Rh(EtCp)(chd) adsorbed on Rh(211) precovered with 1.1 (EtCp) per nm², 1.78 nm² cell, chd: 1,3-cyclohexadiene by rev-vdW-DF2 (remark: an adsorbate's ring lies on the surface, and has nearly left its metal) → shortest Rh(adsorbate)–Rh(surface) bond length 2.68 Å, shortest C-Rh distance (adsorbate C, surface Rh) 2.15 Å, shortest H-Rh distance (adsorbate H, surface Rh) 1.99 Å, longest intra-adsorbate C-C bond length 1.54 Å, max. Rh-C bond length (adsorbate) 2.39 Å